HSE06 predicts that Au incorporated on the Si sublattice in 4H-SiC (4H polytype, charge -2, spin 1/2, on the hexagonal site of Si, about Cs symmetry, nucleus: Si with 4 C at 1.84 to 1.90 Å, 3.07 Å from the atom with the most spin, mean of 2 alike) has a net spin on the atom (in its Voronoi cell) of 0.019 electrons, a net s spin on the atom (in its PAW sphere) of -0.002 electrons, a net p spin on the atom (in its PAW sphere) of -0.003 electrons and a net d spin on the atom (in its PAW sphere) of 0.011 electrons.
r2SCAN on HSE06 geometries predicts that a defect pair of Y incorporated on the Hf sublattice and F incorporated on the O sublattice in monoclinic HfO$_2$ [P2$_1$/c, #14] (charge +1, spin 1/2, on the O site with 3 Hf at a mean 2.08 Å, about C1 symmetry, nucleus: F with 2 Hf at 2.11 to 2.26 Å and 1 Y at 2.23 Å, part of the defect, 2.82 Å from the atom with the most spin) has a net spin on the atom (in its Voronoi cell) of 0.001 electrons.
r2SCAN on HSE06 geometries predicts that a defect pair of a Mn interstitial defect and a substitutional Ga atom in diamond cubic Si [Fd$\bar{3}$m, #227] (charge 0, spin 2, about Cs symmetry, nucleus: Si with 4 Si at 2.33 to 2.36 Å, 4.82 Å from the atom with the most spin, mean of 2 alike) has a net spin on the atom (in its Voronoi cell) of 0.021 electrons.
r2SCAN on HSE06 geometries predicts that a defect pair of Nb incorporated on the Zr sublattice and Cl incorporated on the O sublattice in monoclinic ZrO$_2$ (charge -1, spin 1/2, on the O site with 3 Zr at a mean 2.09 Å, about C1 symmetry, nucleus: Zr with 7 O at 2.11 to 2.31 Å, 3.02 Å from the atom with the most spin) has a net spin on the atom (in its Voronoi cell) of -0.038 electrons.